First-principles data

Q: What does CAM-B3LYP give for the Mo_{Hg} defect in cinnabar-type mercury telluride (1 of 12 replaced)?
A: The computed widest gap near the Fermi level is 1.141 eV, the computed gap between filled and empty levels is 0.000 eV and the largest spin moment on one atom is 2.232 μB.
When undoped HgTe (zincblende, F-43m) is measured, the band gap is 0.0 eV (298 K, zero-gap, direct).